{"compound": "FeTi2CSn", "space_group": "P4/mmm", "system": "using the FeMn2CSn cell parameters", "method": "revPBE", "theoretical E_gap [eV]": 0.00}
{"compound": "bcc Cr", "method": "PET-OMat-S (machine-learned potential)", "G_H [GPa]": 117.9, "VRH Young's modulus [GPa]": 296.6, "C11 [GPa]": 418.7, "C12 [GPa]": 96.44, "C44 [GPa]": 95.51, "Poisson's ratio (Voigt–Reuss–Hill average)": 0.258, "observed": "shear modulus = 115.3 GPa (bcc), Young's modulus = 290 GPa (wire), C11 = 346 GPa (single crystal), C12 = 67.8 GPa (single crystal, 293 K), C44 = 100.7 GPa (bcc, 300 K), Poisson's ratio = 0.21 (isotropic)"}
{"compound": "Al3B5N8", "space_group": "C2", "system": "-1.5% biaxial strain parallel to (100)", "method": "rev-vdW-DF2", "theoretical direct gap E_g,dir [eV]": 3.059}
{"compound": "GeBi2S2Te2", "space_group": "R-3m", "method": "vdW-DF2", "cell volume per atom [Å³/atom]": 31.7}